Calculated properties

formula & symmetry & case & theory & remark & result \\
\hline
4H-SiC & P6_3mc & silver interstitial (Ag_{i}), global-minimum configuration found for each charge state & DFT-HSE06 & not checked against measurements & ΔE_f (q = +1, E_F = E_VBM) at a hydrostatic volume change ΔV/V_0 = -1.5% 408 meV; ΔE_f (q = +1, E_F = E_VBM) at a hydrostatic volume change ΔV/V_0 = +1.5% -393 meV; formation energy at -2% (001) biaxial strain relative to the unstrained crystal, charge state +1, Fermi level at the valence band maximum 1116 meV; formation energy at +2% (001) biaxial strain relative to the unstrained crystal, charge state +1, Fermi level at the valence band maximum -898 meV; formation energy change ΔE_form at the VBM for defect charge +1 (uniaxial stress ∥ [100], -1% strain) 266 meV; formation energy change ΔE_form at the VBM for defect charge +1 (uniaxial stress ∥ [100], +1% strain) -166 meV \\
cubic Y2O3 & Ia-3 & complex of a hydrogen interstitial and a fluorine-for-oxygen substitution (H_{i}–F_{O}), global-minimum configuration found for each charge state & DFT-HSE06 & the supercell may bias an open shell's anisotropy; not checked against measurements & ΔE_f (q = -1, E_F = E_VBM) at a hydrostatic volume change ΔV/V_0 = -1.5% 87 meV; ΔE_f (q = -1, E_F = E_VBM) at a hydrostatic volume change ΔV/V_0 = +1.5% -87 meV; change in defect formation energy at -2% biaxial strain in the (001) plane, most favorable orientation, charge state -1, Fermi level at the VBM 82 meV; change in defect formation energy at +2% biaxial strain in the (001) plane, most favorable orientation, charge state -1, Fermi level at the VBM -178 meV; ΔE_form (-1% strain, uniaxial stress ∥ [110], q = -1, E_F at VBM, most stable orientation) -9 meV; ΔE_form (+1% strain, uniaxial stress ∥ [110], q = -1, E_F at VBM, most stable orientation) -47 meV \\
diamond (C) & - & complex of a substitutional nitrogen atom and a substitutional arsenic atom (N_{C}–As_{C}), global-minimum configuration found for each charge state & DFT-HSE06 & - & ΔE_f (q = +1, E_F = E_VBM) at a hydrostatic volume change ΔV/V_0 = -1.5% 546 meV; ΔE_f (q = +1, E_F = E_VBM) at a hydrostatic volume change ΔV/V_0 = +1.5% -533 meV; change in defect formation energy at -2% biaxial strain in the (001) plane, most favorable orientation, charge state +1, Fermi level at the VBM 1215 meV; change in defect formation energy at +2% biaxial strain in the (001) plane, most favorable orientation, charge state +1, Fermi level at the VBM -1094 meV; ΔE_form (-1% strain, uniaxial stress ∥ [110], q = +1, E_F at VBM, most stable orientation) 298 meV; ΔE_form (+1% strain, uniaxial stress ∥ [110], q = +1, E_F at VBM, most stable orientation) -369 meV \\
β-Ga2O3 & C2/m & arsenic-for-gallium substitution (As_{Ga}), global-minimum configuration found for each charge state & DFT-HSE06 & not checked against measurements & ΔE_f (q = +2, E_F = E_VBM) at a hydrostatic volume change ΔV/V_0 = -1.5% 23 meV; ΔE_f (q = +2, E_F = E_VBM) at a hydrostatic volume change ΔV/V_0 = +1.5% -28 meV; formation energy at -2% (001) biaxial strain relative to the unstrained crystal, charge state +2, Fermi level at the valence band maximum 36 meV; formation energy at +2% (001) biaxial strain relative to the unstrained crystal, charge state +2, Fermi level at the valence band maximum 124 meV; formation energy change ΔE_form at the VBM for defect charge +2 (uniaxial stress ∥ [100], -1% strain) 13 meV; formation energy change ΔE_form at the VBM for defect charge +2 (uniaxial stress ∥ [100], +1% strain) -16 meV \\
L12 ScAl3 & Pm-3m & copper-for-scandium substitution (Cu_{Sc}) & DFT-PBEsol & not checked against measurements & change in defect formation energy at -1.5% volumetric strain under hydrostatic deformation -32 meV; change in defect formation energy at +1.5% volumetric strain under hydrostatic deformation 26 meV; strain-induced change in formation energy for the most favourable defect orientation, (001) biaxial strain of -2% -116 meV; strain-induced change in formation energy for the most favourable defect orientation, (001) biaxial strain of +2% 12 meV; formation energy at -1% strain under [100] uniaxial stress relative to the unstrained crystal, energetically most favourable orientation -21 meV; formation energy at +1% strain under [100] uniaxial stress relative to the unstrained crystal, energetically most favourable orientation -3 meV \\
cubic In2O3 & - & bromine-for-oxygen substitution (Br_{O}), global-minimum configuration found for each charge state & DFT-HSE06 & not checked against measurements & ΔE_f (q = +1, E_F = E_VBM) at a hydrostatic volume change ΔV/V_0 = -1.5% 263 meV; ΔE_f (q = +1, E_F = E_VBM) at a hydrostatic volume change ΔV/V_0 = +1.5% -257 meV; change in defect formation energy at -2% biaxial strain in the (001) plane, most favorable orientation, charge state +1, Fermi level at the VBM 302 meV; change in defect formation energy at +2% biaxial strain in the (001) plane, most favorable orientation, charge state +1, Fermi level at the VBM -389 meV; ΔE_form (-1% strain, uniaxial stress ∥ [110], q = +1, E_F at VBM, most stable orientation) 1 meV; ΔE_form (+1% strain, uniaxial stress ∥ [110], q = +1, E_F at VBM, most stable orientation) -131 meV \\
Pt & - & substitutional zinc atom (Zn_{Pt}) & DFT-PBEsol & this method missed its lab check & change in defect formation energy at -1.5% volumetric strain under hydrostatic deformation -53 meV; change in defect formation energy at +1.5% volumetric strain under hydrostatic deformation 46 meV; ΔE_f at -2% biaxial strain in the (111) plane -48 meV; ΔE_f at +2% biaxial strain in the (111) plane 62 meV; change in defect formation energy at -1% strain under uniaxial stress along [100] -6 meV; change in defect formation energy at +1% strain under uniaxial stress along [100] 5 meV \\
α-quartz GeO2 & - & aluminum-for-germanium substitution (Al_{Ge}), global-minimum configuration found for each charge state & DFT-HSE06 & the supercell may bias an open shell's anisotropy; not checked against measurements & ΔE_f (q = +1, E_F = E_VBM) at a hydrostatic volume change ΔV/V_0 = -1.5% 15 meV; ΔE_f (q = +1, E_F = E_VBM) at a hydrostatic volume change ΔV/V_0 = +1.5% -17 meV; formation energy at -2% (001) biaxial strain relative to the unstrained crystal, charge state +1, Fermi level at the valence band maximum 28 meV; formation energy at +2% (001) biaxial strain relative to the unstrained crystal, charge state +1, Fermi level at the valence band maximum -34 meV; ΔE_form (-1% strain, uniaxial stress ∥ [100], q = +1, E_F at VBM, most stable orientation) 1 meV; ΔE_form (+1% strain, uniaxial stress ∥ [100], q = +1, E_F at VBM, most stable orientation) -8 meV \\
hexagonal La2O3 & - & titanium-for-lanthanum substitution (Ti_{La}), global-minimum configuration found for each charge state & DFT-HSE06 & not checked against measurements & ΔE_f (q = +1, E_F = E_VBM) at a hydrostatic volume change ΔV/V_0 = -1.5% -6 meV; ΔE_f (q = +1, E_F = E_VBM) at a hydrostatic volume change ΔV/V_0 = +1.5% -13 meV; formation energy at -2% (001) biaxial strain relative to the unstrained crystal, charge state +1, Fermi level at the valence band maximum -344 meV; formation energy at +2% (001) biaxial strain relative to the unstrained crystal, charge state +1, Fermi level at the valence band maximum 312 meV; ΔE_form (-1% strain, uniaxial stress ∥ [100], q = +1, E_F at VBM, most stable orientation) 3 meV; ΔE_form (+1% strain, uniaxial stress ∥ [100], q = +1, E_F at VBM, most stable orientation) 38 meV \\
cuprite (Cu2O) & - & magnesium-for-copper substitution (Mg_{Cu}), global-minimum configuration found for each charge state & DFT-HSE06 & the supercell may bias an open shell's anisotropy; not checked against measurements & formation energy change ΔE_form of the defect in charge state 0 for a -1.5% hydrostatic change in cell volume -94 meV; formation energy change ΔE_form of the defect in charge state 0 for a +1.5% hydrostatic change in cell volume 74 meV; E_f(ε) − E_f(0) for charge state q = 0, biaxial strain ε = -2% in the (001) plane, most favorable orientation -122 meV; E_f(ε) − E_f(0) for charge state q = 0, biaxial strain ε = +2% in the (001) plane, most favorable orientation -14 meV; strain-induced shift in formation energy for the lowest-energy defect orientation, uniaxial stress along [110], -1% strain, q = 0 -24 meV; strain-induced shift in formation energy for the lowest-energy defect orientation, uniaxial stress along [110], +1% strain, q = 0 -7 meV \\
β-Si3N4 & - & yttrium-for-silicon substitution (Y_{Si}), global-minimum configuration found for each charge state & DFT-HSE06 & the supercell may bias an open shell's anisotropy; not checked against measurements & ΔE_f (q = +1, E_F = E_VBM) at a hydrostatic volume change ΔV/V_0 = -1.5% 184 meV; ΔE_f (q = +1, E_F = E_VBM) at a hydrostatic volume change ΔV/V_0 = +1.5% -204 meV; formation energy at -2% (001) biaxial strain relative to the unstrained crystal, charge state +1, Fermi level at the valence band maximum 594 meV; formation energy at +2% (001) biaxial strain relative to the unstrained crystal, charge state +1, Fermi level at the valence band maximum -770 meV; ΔE_form (-1% strain, uniaxial stress ∥ [100], q = +1, E_F at VBM, most stable orientation) -79 meV; ΔE_form (+1% strain, uniaxial stress ∥ [100], q = +1, E_F at VBM, most stable orientation) -262 meV \\
hafnon (HfSiO4) & - & complex of the oxygen vacancy and a phosphorus-for-silicon substitution (V_{O}–P_{Si}), global-minimum configuration found for each charge state & DFT-HSE06 & not checked against measurements & ΔE_f (q = +1, E_F = E_VBM) at a hydrostatic volume change ΔV/V_0 = -1.5% -88 meV; ΔE_f (q = +1, E_F = E_VBM) at a hydrostatic volume change ΔV/V_0 = +1.5% 75 meV; formation energy at -2% (001) biaxial strain relative to the unstrained crystal, charge state +1, Fermi level at the valence band maximum -119 meV; formation energy at +2% (001) biaxial strain relative to the unstrained crystal, charge state +1, Fermi level at the valence band maximum 17 meV; ΔE_form (-1% strain, uniaxial stress ∥ [100], q = +1, E_F at VBM, most stable orientation) -30 meV; ΔE_form (+1% strain, uniaxial stress ∥ [100], q = +1, E_F at VBM, most stable orientation) -7 meV \\